Task: estimate the HSE result for ordered Hf<sub>0.5</sub>Zr<sub>0.5</sub>Ge in Pm.
Answer: theoretical E<sub>g</sub> 0.00 eV